DFT results

Within MEAM (force field), V<sub>4</sub>Pd (Fmmm) (at a pressure of 12 GPa) is found to have a volume of 13.3 Å³/atom. C10H12P2O4 (P-1) (at 1 GPa) was studied in HSE06+D3, where its calculated band gap equals 4.72 eV. FeNi<sub>7</sub> (P-6m2) was studied in PET-OMat-S (machine-learned potential), where its lowest optical phonon at the zone centre (negative if imaginary) equals 136.1 cm⁻¹. CdHg2ZnTe4 (I-4) (+0.8% biaxial strain in the (001) plane) was studied in HSE06 hybrid DFT, where its calculated band gap equals 0.76 eV. SnGe<sub>3</sub>Se<sub>3</sub>Te (Pm) was studied in DFT-LDA, where its mean electron effective mass equals 0.42 m_e. Within WC, tetragonal TaRu (at a pressure of 4 GPa) is found to have a density of states within about 0.2 eV of the Fermi level of 0.995 states/eV per atom and a mean Fermi velocity of 4.951 10⁵ m/s. FeCo<sub>3</sub>Au<sub>3</sub> (Cm) (uniaxial strain ε = -1.5% along [100]) was studied in DFT (PBEsol), where its lattice constant a equals 11.01 Å, its lattice constant b equals 2.765 Å, its lattice constant c equals 6.590 Å, its density equals 14.44 g/cm³, its mean distance to the nearest neighbour equals 2.481 Å and its shortest distance from Au to its first shell of neighbours equals 2.618 Å. Co<sub>4</sub>Pt<sub>4</sub>Ni (I4/mmm) was studied in r2SCAN meta-GGA, where its density of states within about 0.2 eV of the Fermi level equals 0.825 states/eV per atom, its spin polarisation near the Fermi level equals -50.05 % and its largest spin moment on one atom equals 2.036 μB. Within HSE06 hybrid DFT, Lu<sub>2</sub>Pt<sub>5</sub>Si<sub>2</sub> (P4/mmm) is found to have a density of states within about 0.2 eV of the Fermi level of 0.261 states/eV per atom, a shear modulus (Hill average) of 67.17 GPa, a Young's modulus (Hill average) of 178.8 GPa, an elastic constant C11 of 239.8 GPa, an elastic constant C12 of 121.0 GPa and an elastic constant C13 of 148.1 GPa. Within WC, LiNbIrAl (P4222) (remark: doubtful: it includes the strain energy of another functional's geometry) is found to have an energy relative to the F-43m order of 358.9 meV/atom. Within SevenNet-l3i5 (machine-learned potential), Ti<sub>6</sub>CoCu (I4/mmm) is found to have a formation energy of -0.16 eV/atom. Within r2SCAN meta-GGA, Al<sub>7</sub>PAs<sub>6</sub> (R3m) (under biaxial strain of +2% in the (0001) plane, other dimensions fixed) is found to have a calculated band gap of 1.76 eV. MnCo2Al2Ga2 (Fmm2) was studied in PBEsol+DMFT, where its largest lasting moment of a d shell in the paramagnet equals 1.615 μB, its largest instantaneous moment of a d shell equals 2.389 μB and its mass enhancement of the quasiparticles equals 2.869. Within DFT (PBEsol), ordered PbSe<sub>0.5</sub>Te<sub>0.5</sub> (R-3m) is found to have a volume of 30.7 Å³/atom. Ga<sub>3</sub>B<sub>5</sub>N<sub>7</sub>P (P3m1) was studied in SG4 (remark: doubtful: the gap is so narrow that the bands may be inverted), where its hole mass (harmonic mean over directions) equals 0.341 m_e. Within PET-MAD-S 1.6 (machine-learned potential), Ga<sub>5</sub>AlN<sub>2</sub>P<sub>4</sub> (P3m1) is found to have an elastic constant C44 of 54.09 GPa, a Poisson's ratio (Hill average) of 0.256, a Vickers hardness (empirical estimate) of 8.911 GPa, a longitudinal speed of sound in a polycrystal of 6.494 km/s, a transverse speed of sound in a polycrystal of 3.722 km/s and an elastic Debye temperature of 477.5 K. Within r2SCAN meta-GGA, La<sub>6</sub>Sn<sub>3</sub>O<sub>2</sub> (I4/mmm) is found to have a calculated band gap of 0.00 eV. Hf<sub>3</sub>Zr<sub>3</sub>FeSb<sub>2</sub> (P-62m) was studied in r2SCAN meta-GGA, where its density equals 9.793 g/cm³, its mean distance to the nearest neighbour equals 2.799 Å, its lattice constant a equals 7.754 Å, its lattice constant c equals 3.610 Å and its mean distance from the Fe site to its 6 nearest neighbours equals 2.571 Å. Within HLE17, CoNi<sub>4</sub>Cu<sub>3</sub> (P2/m) is found to have a net magnetic moment of 0.38 μB/atom. Hf<sub>2</sub>TiGeO<sub>8</sub> (Cmmm) was studied in r2SCAN+rVV10, where its hole mass (harmonic mean over directions) equals 1.807 m_e. Within DFT-LDA, ScMnSi (P4/nmm) is found to have a net magnetic moment of 0.55 μB/atom. CsNa<sub>2</sub>PO<sub>4</sub> (I-42m) was studied in DFT (PBEsol), where its formation energy equals -2.23 eV/atom. Experimentally, unstrained TiO2 (anatase, I41/amd) has a static permittivity of 31 (298 K, at 1 MHz). Within DFT (PBEsol), anatase (TiO<sub>2</sub>) (+2% equibiaxial strain in (001)) (remark: doubtful) is found to have a static dielectric constant of 84.8. Li<sub>2</sub>YSbS<sub>4</sub> (I-4m2) was studied in r2SCAN meta-GGA (remark: doubtful: the k-mesh, or the interpolation on it, may be too coarse), where its onset of strong absorption (10 per μm) equals 0.101 eV, its reflectance at 589 nm equals 27.69 %, its refractive index at 589 nm equals 0.793 and its extinction coefficient at 589 nm equals 1.082.